First-principles data

We ran optB88-vdW//r²SCAN+rVV10 on the reaction MoO2(acac)2 → C10H13MoO6* + H* (by C-H scission; MoO2(acac)2 = bis(acetylacetonato)dioxomolybdenum) at a full inhibitor layer of acetylacetone (enol) (bound by Hacac → C5H7O2* + ½ H2; 2.7 per nm²), less one molecule per cell, on clean (110) surface of tungsten (1.48 nm² cell) (remark: not checked against measurements) and found that its apparent barrier (transition state vs. separated reactants) is -3.77 eV, its transition-state energy relative to the adsorbed state is 0.49 eV, its change in transition-state energy due to the inhibitor (inhibited − uninhibited, most favorable site on each) is 1.41 eV and its reaction energy before product desorption, relative to the separated reactants is -4.32 eV.

We ran r²SCAN+rVV10 on the reaction O-[C3H9Si]* + AlHMe2 → O-AlHMe* + [C3H9Si]Me (AlHMe2 = hydridodimethylaluminium) at a full inhibitor layer of (dimethylamino)trimethylsilane (bound by SiMe3(NMe2) + H* → SiC3H9* + C2H7N; 2.8 per nm²) on a-SiO₂ with a surface OH coverage of 4.1 per nm² (1.45 nm² cell) (remark: not checked against measurements; one patch of a glass that a learned potential made; the slab has a lower form) and found that its apparent barrier (transition state vs. separated reactants) is 0.52 eV, its transition-state energy relative to the adsorbed state is 1.33 eV, its reaction energy before product desorption, relative to the separated reactants is -0.67 eV and its net reaction energy with reactants and products at infinite separation is -1.18 eV.

We ran r²SCAN+rVV10 on the reaction [C2H5S]* + Mo(CO)6 → [C2H5S]Mo(CO)5* + CO at a full inhibitor layer of diethyl sulfide (bound by Et2S → C2H5S* + C2H5*; 2.2 per nm²), less one molecule per cell, on clean (100) surface of TiN (1.78 nm² cell) (remark: not checked against measurements; an unconfirmed saddle) and found that its apparent barrier (transition state vs. separated reactants) is 0.03 eV and its transition-state energy relative to the adsorbed state is 1.26 eV.

When the reaction Cu(hfac)2 → C10HCuF12O4* + H* (by C-H scission; Cu(hfac)2 = bis(hexafluoroacetylacetonato)copper) on clean (0001) surface of ruthenium (1.57 nm² cell) is calculated with r²SCAN+rVV10 (remark: this method missed its lab check on barriers), the apparent barrier (transition state vs. separated reactants) is -3.97 eV.

We ran r²SCAN+rVV10 on the reaction [C6H5N]H* + LaCp3 → [C6H5N]La(C5H5)2* + CpH (LaCp3 = tris(cyclopentadienyl)lanthanum) at a full inhibitor layer of aniline (bound by aniline + OH* → C6H6N* + H2O; 4.2 per nm²), less one molecule per cell, on amorphous HfO2 with 6.7 OH per nm² (1.19 nm² cell) (remark: not checked against measurements; one patch of a glass that a learned potential made) and found that its apparent barrier (transition state vs. separated reactants) is 0.83 eV, its transition-state energy relative to the adsorbed state is 1.99 eV, its reaction energy before product desorption, relative to the separated reactants is 0.71 eV and its net reaction energy with reactants and products at infinite separation is 0.36 eV.

We ran r²SCAN+rVV10 on the reaction Ru(EtCp)(dmpd) → Ru(dmpd)* + EtCp* (Ru(EtCp)(dmpd) = (2,4-dimethylpentadienyl)(ethylcyclopentadienyl)ruthenium) at a full inhibitor layer of butanethiol (bound by BuSH → C4H9S* + ½ H2; 6.1 per nm²), less one molecule per cell, on clean (111) surface of copper (1.48 nm² cell) (remark: not checked against measurements; a surface atom is drawn up, over an unknown barrier; from a constrained structure, not a true saddle; its electronic state is in doubt) and found that its apparent barrier (transition state vs. separated reactants) is 4.13 eV, its transition-state energy relative to the adsorbed state is 4.77 eV and its change in transition-state energy due to the inhibitor (inhibited − uninhibited, most favorable site on each) is 4.11 eV.